Simulation summary

CoSbTe (space group Pmn2₁)
functional: r2SCAN meta-GGA
K0: 100 GPa

Sc₂SeS (space group P6₃/mmc)
functional: r2SCAN meta-GGA
K0: 95 GPa

intermetallic ZnIn₆Pb₄ (space group I4/mmm)
functional: r2SCAN meta-GGA
K0: 38 GPa

intermetallic TiWRe₂ (space group Fm3̄m)
functional: r2SCAN meta-GGA
K0: 305 GPa

lanthanum gallium oxide (La₃GaO₆) (space group Cmc2₁)
functional: r2SCAN meta-GGA
K0: 124 GPa

vanadium beryllium boride (V₂BeB₅) (space group Cm)
functional: r2SCAN meta-GGA
K0: 239 GPa

ScMg4Ag3In2 (space group P4/mmm)
functional: r2SCAN meta-GGA
K0: 65 GPa

Mg₃H₄O (space group R3̄m)
functional: r²SCAN+rVV10
K0: 34 GPa

VW4 (space group R-3m)
functional: r2SCAN meta-GGA
K0: 296 GPa

cesium copper sulfide (CsCuS₂) (space group Cmcm)
functional: r2SCAN meta-GGA
K0: 17 GPa

Cu₃LiGe₂O₆ (space group C2/m)
functional: r2SCAN meta-GGA
K0: 148 GPa

Nb₂Ta₂C₃S₂ (space group R3̄m)
functional: r²SCAN+D4
K0: 112 GPa

magnesium mercury tin arsenide (MgHgSn₂As₄) (space group I4̄)
functional: r²SCAN+rVV10
K0: 56 GPa

NbZn2Al (space group P4/mmm)
functional: r2SCAN meta-GGA
K0: 137 GPa

intermetallic Sc₂PdGa₈ (space group P4/mmm)
functional: r2SCAN meta-GGA
K0: 90 GPa

SbAsTe₃ (space group Pnma)
functional: r²SCAN+rVV10
K0: 25 GPa